Simulation summary

Task: estimate the r²SCAN+rVV10 result for the reaction C-C + HBr → C-Br + H-C of one molecule with one C-C bond in amorphous hydrogenated carbon (a-C:H) containing 36 at.% hydrogen (C96H54 model) (at one 1.58 Å bond picked for a low transition state, with the attacked C bonded to 1 H and 2 C, and the leaving C to 4 C at angles of 91°, 113° and 133° to the bond, at the transition state) (remark: the glass is a bond-switching model; the highest of 2 saddles).
Answer: imaginary wavenumber with the rest of the glass held still 890 cm-1, distance from the attacked C to the leaving C 1.59 Å, distance from the attacked C to the molecule's Br 3.14 Å, distance from the molecule's Br to the transferred H 1.66 Å and distance from the leaving C to the transferred H 2.81 Å